| Compound | Space group | Case | Theory | Remark | Result |
|---|---|---|---|---|---|
| bixbyite indium oxide | Ia-3, No. 206 | Cr replacing In, charge +1, spin 1, on the In site with 6 O at a mean 2.19 Å, about C2 symmetry, nucleus: In with 6 O at 2.16 to 2.30 Å, 3.35 Å from the atom with the most spin, mean of 2 alike | PBEsol on HSE06 geometries | the isotropic part lacks core polarization | indium-115 isotropic HFC constant 72.8 MHz; anisotropic ¹¹⁵In hyperfine interaction constant b (A∥ = a + 2b) 1.34 MHz |
| low-density a-InGaZnO4 model with ρ = 4.75 g·cm⁻³ | - | In atom (bonded to 4 O; to 5 O without the defect; 3.25 Å from the defect) at an O vacancy (charge +2; the missing O was bonded to 2 In and 1 Ga; nearest metals In at 2.2 Å, Ga at 2.3 Å, Zn at 2.8 Å and In at 3.3 Å) | DFT (r2SCAN) | not checked against measurements; a learned potential made the glass; includes a lasting rearrangement of the glass; without the cell's charged background, about 0.2 eV higher per unit of positive charge; with the core hole its sign may differ | initial-state In 1s core-level binding energy shift relative to the In average in the defect-free film 0.51 eV; initial-state indium 1s core-electron binding energy minus that of the same atom without the defect 0.25 eV |
| the C54 TiSi2(001) / 4 atomic planes of hcp Ti(0001) / C54 TiSi2(001) junction | - | listed from the bottom up, matched at 7:19:7 surface cells, strained by up to 1.2%, each crystal's close-packed rows turned from the last one's by 11° then 11°, with a the shortest axis and c the longest | LDA + Landauer transport | the same calculation in r2SCAN missed its lab check on sharp joins of pure metals; an idealized interface; its magnetic state is unsure; a lower structure may exist | AR_↑ 7.26 fΩ m²; specific resistance, ↓ spin channel only 7.26 fΩ m² |
| bare TiN(100) versus amorphous SiO2 with 4.1 OH per nm² | - | initial uptake of bis(tert-butylimido)bis(dimethylamido)molybdenum after the inhibitor 3-hexyne (100 Pa; a layer with a one-molecule gap in each cell wherever it stays), precursor at 10 Pa | transition-state theory on r2SCAN+rVV10 (no better than guessing on published processes) | this method missed its lab check on sticking probabilities; first steps on ideal surfaces, not a film's selectivity; one patch of a glass that a learned potential made; the limits are for a further step that takes 1 s or no time; the slab has a lower form; this approach missed its lab check on selectivity; uptake on SiO2 may be too high; uptake on TiN(100) is rough | lower bound on log10 of the TiN(100):SiO2 uptake-rate ratio at 150 °C -18.6; lower bound on log10 of the TiN(100):SiO2 uptake-rate ratio at 250 °C -19.4; lower bound on log10 of the TiN(100):SiO2 uptake-rate ratio at 350 °C -20.0; upper limit of lg(R_TiN(100)/R_SiO2) at T = 150 °C -16.3; upper limit of lg(R_TiN(100)/R_SiO2) at T = 250 °C -15.4; upper limit of lg(R_TiN(100)/R_SiO2) at T = 350 °C -14.7 |